r²SCAN gives cubic AsBaO3 (#225) a conduction-band effective mass of 0.25 m0.
PET-OMAD-S (machine-learned potential) predicts that cubic AuBaSbSr (#216) has a volume per atom of 31 A^3/atom.
r²SCAN predicts that Sc3CoIn2 (P4/mmm) (+2.4% biaxial strain in the (110) plane, other dimensions held) has a computed band gap of 0.0 eV.
GGA-PBEsol gives SrCaPt2Zn (Imm2) a lowest zone-centre optic mode frequency (negative when imaginary) of 83.53 cm-1.
r²SCAN predicts that orthorhombic F4La3LuS4 (#44) has a computed band gap of 2.4 eV.
r2SCAN+D3(BJ)-ATM gives Cd2SnGeAs4 (I-4) an E_f of -0.2 eV/atom.
HSE predicts that tetragonal AlGaIn2Se4 (#121) has a lowest zone-centre optic mode frequency (negative when imaginary) of -41.41 cm-1.
HSE predicts that Sc2MnRu2Sn (P-3m1) has a volume per atom of 17 A^3/atom.